crystal, symmetry, theory, remark, result
Cd2AuAg3O8, "P-1, No. 2", HSE, -, lattice constant a 5.913 Å; lattice constant b 5.920 Å; lattice constant c 6.502 Å; density 8.274 g/cm³; mean distance to the nearest neighbour 2.043 Å
ZnSnGe2O6, "R3, No. 146", HSE, -, onset of strong absorption (10 per μm) 4.332 eV; reflectance at 589 nm 10.55 %; refractive index at 589 nm 1.962; extinction coefficient at 589 nm 0.000; refractive index at 193 nm 2.076; extinction coefficient at 193 nm 0.610
Sr2In6Ga, P-3m1, HSE, doubtful, density of states within about 0.2 eV of the Fermi level 0.347 states/eV per atom
V2Ba2O5, "P4/mmm, No. 123", HSE, doubtful: it includes the strain energy of another functional's geometry, formation energy -2.45 eV/atom